When Gd<sub>16</sub>Si<sub>7</sub>O<sub>36</sub>(AsO<sub>4</sub>) (P1) is calculated with r²SCAN, the V/N is 13.1 A^3/atom.
We ran r2SCAN+rVV10 on Ga<sub>2</sub>AlAs<sub>3</sub> (Pmn2<sub>1</sub>) and found that its bulk modulus is 76 GPa.
When Pd<sub>38</sub>Zn<sub>6</sub>As (Amm2) is calculated with DFT-LDA, the V/N is 14.1 A^3/atom.
When corundum-type V2O3 (R-3c) is calculated with r²SCAN (remark: the magnetic order is undecided), the magnetic moment per atom is 0.00 μB per atom.
When Lu<sub>2</sub>O<sub>2</sub>Te (Pmmn) is calculated with GGA-PBEsol, the bulk modulus is 91 GPa.
When BaSrGaSbO<sub>6</sub> (F-43m) is calculated with r2SCAN+rVV10, the bulk modulus is 170 GPa.
When TeSeO<sub>5</sub> (P-1) is calculated with r2SCAN+D4, the V/N is 14.4 A^3/atom.
We ran r²SCAN on the Ti<sub>4</sub>CoBe<sub>3</sub>(10-10) surface (R-3m) and found that its surface energy σ is 2.55 J m⁻².